Simulation summary

1. zinc(II) oxide, V_Zn–Ag_Zn center, charge +1, spin 1, about C1 symmetry, nucleus: Ag with 4 O at 1.89 to 2.25 Å, part of the defect, 4.67 Å from the atom with the most spin: r²SCAN on HSE06 geometries (remark: the ground state is unsure) net spin on the atom (in its Voronoi cell) 0.000 electrons
2. amorphous Ga2O3 (a-Ga2O3), O atom (neighbours Ga at 1.78 Å (which has 3 O), Ga at 1.92 Å (5 O), Ga at 1.94 Å (5 O); 3.02 Å from the defect) at an O vacancy with one H 2.1 Å away (charge 0; as H on metal; the missing O was bonded to 3 Ga; the metals nearest to the vacant site are Ga at 1.1 Å, Ga at 1.8 Å, Ga at 3.0 Å, Ga at 3.5 Å and Ga at 3.7 Å): HSE06 on r²SCAN geometries (remark: not checked against measurements; a learned potential made the glass; this form is never the stable one in HSE06) isotropic ¹⁷O hyperfine coupling -43.0 MHz, principal ¹⁷O hyperfine value (smallest in size) -29.6 MHz, principal ¹⁷O hyperfine value (middle in size) -29.7 MHz, principal ¹⁷O hyperfine value (largest in size) -69.6 MHz
3. Ni(CO)* on Al/Ni-terminated NiAl(110) precovered with 4.3 Al(CH3)/nm², 0.94 nm² surface supercell: rev-vdW-DF2 (remark: this method missed its lab check on clean surfaces) formation energy (against Ni(s), CH4(g), H2O(g) and H2(g)) 0.27 eV, change in adsorption energy from the clean surface (positive if weaker) -1.71 eV
4. solid Ir(C8H13O3)3 (C8H13O3 has SMILES CC([O-])=CC(=O)OC(C)(C)C), molecular crystal, space group P21/c, 4 formula units per primitive cell, hypothetical packing copied from the Fe analogue: rev-vdW-DF2 mean Ir-O bond length 2.024 Å, shortest intermolecular H-H contact 2.02 Å, shortest intermolecular O-H contact 2.48 Å, shortest intermolecular C-H contact 2.76 Å
5. 4H-silicon carbide, K_Si center, 4H, site Si_k, q = +1, 2S = 2, no phonon-carrier scattering, directional avg.: PBEsol (partly with r²SCAN force constants) + T-matrix and Boltzmann transport (remark: the same calculation in r2SCAN missed its lab check on dopants that give free carriers; the defect's scattering is probably a little low; leaves out scattering by the defect's spin or reorientation; from a small supercell, whose images affect the defect strongly) threshold defect concentration (lowering the lattice thermal conductivity at 300 K by 10%) 1.1e+18 cm⁻³, threshold defect concentration (lowering the lattice thermal conductivity at 300 K by 50%) 2.4e+19 cm⁻³
6. (2×1)-reconstructed Si0.5Ge0.5(100) surface with one H bonded to each dimer atom and 0.8 HCl per nm² added afterward, recoil ejection of H from the surface, hydrogen at a depth of 0.41 Å from the slab's highest atom, attached through 1 H–Ge bond, recoiling perpendicularly outward, 0 K, 1.22 nm² cell: PBEsol on r²SCAN geometries (remark: not checked against measurements) frozen-atom removal energy (to take neutral H far away with every atom frozen) 3.17 eV
7. A-lanthana, Cr_La center, total spin moment of 1 μB in the +4 charge state and 0 μB in the +3 charge state: HSE (remark: an unsure charge correction; from an extrapolated curve; such values missed their lab check) relaxation energy (charge +4, from the geometry of charge +3) 0.99 eV, Huang Rhys factor (charge +4, from the geometry of charge +3) 36
8. gaseous 4-MeC6H4NH2, name: 4-methylaniline: binary-encounter-Bethe (BEB) theory on G0W0 levels//ωB97X-D3(BJ) (remark: not checked against measurements) electron energy at the peak of the ionization cross section 72 eV
9. ordered In0.25Al0.75P in P-43m, N_i center, ordered alloy: r²SCAN with HSE06 band edges (remark: a lower state may be missing; a charge may not be stable; the host's gap may be too narrow) transition level above valence band (+2/+1) 0.14 eV, transition level below conduction band (+2/+1) 2.26 eV
10. rutile SnO2 in P42/mnm, Cd on Sn's site, charge +1, spin 3/2, about C1 symmetry, nucleus: Sn with 6 O at 2.01 to 2.11 Å, 2.11 Å from the atom with the most spin, mean of 2 alike: HSE (remark: the isotropic part lacks core polarization) principal ¹¹⁹Sn hyperfine value (smallest in size) 82.9 MHz, principal ¹¹⁹Sn hyperfine value (middle in size) 84.9 MHz, principal ¹¹⁹Sn hyperfine value (largest in size) 89.0 MHz
11. gaseous SiH2(iBu), name: dihydrido(isobutyl)silicon: binary-encounter-Bethe (BEB) theory on G0W0 levels//ωB97X-D3(BJ) (remark: not checked against measurements) electron-impact ionization rate coefficient (Maxwellian electrons, kT = 2 eV) 5.1e-16 m³/s, electron-impact ionization rate coefficient (Maxwellian electrons, kT = 3 eV) 3.7e-15 m³/s, electron-impact ionization rate coefficient (Maxwellian electrons, kT = 5 eV) 2.3e-14 m³/s, electron-impact ionization rate coefficient (Maxwellian electrons, kT = 10 eV) 1.2e-13 m³/s
12. hydroxylated cubic bixbyite Y2O3(111) with 3.1 bridging OH groups per nm², reaction O-H* + TiCl4 → O-TiCl3* + HCl (first ligand exchange), surface cell area 1.94 nm²: ωB97M-V//r²SCAN+rVV10 (remark: not checked against measurements) adsorption energy before reaction (negative if bound) -3.29 eV, reaction energy (from the separated reactants to the separated products, at the best site found) -2.14 eV, reaction energy (from the separated reactants to the adsorbed products, before desorption) -2.46 eV